{"compound": "β-Si3N4(0001) (6.0 NH2/nm², 6.0 NH/nm²)", "system": "Ru atom (in a molecule with no bond to the surface; bonded to 10 C) of intact adsorbed Ru(EtCp)2, coverage 0.67 per nm²", "method": "r2SCAN+rVV10", "Ru-C bond length (min) [angstrom]": 2.17, "distance from Ru to its farthest bonded C neighbor [angstrom]": 2.19, "perpendicular height above the outermost heavy atom of the adsorbate-free substrate [angstrom]": 3.7}
{"compound": "p(2×2)-O/Pt(111) (0.25 ML, fcc hollow)", "system": "Ru atom (in C5H5Ru; bonded to 5 C, and to O and 2 Pt of the surface) of the adsorbed product of the step RuCp2 → Ru(C5H5)* + C5H5*, coverage 0.94 per nm²", "method": "r2SCAN+rVV10", "remark": "the program warned about the relaxation's electronic state; the product may have lower forms", "Ru-C bond length (min) [angstrom]": 2.14, "distance from Ru to its farthest bonded C neighbor [angstrom]": 2.31, "ruthenium–oxygen bond distance to the surface [angstrom]": 1.80, "closest Ru–Pt contact distance to the surface [angstrom]": 2.66, "maximum bond length r_max(Ru–Pt_surf) [angstrom]": 2.75, "perpendicular height above the outermost heavy atom of the adsorbate-free substrate [angstrom]": 1.1}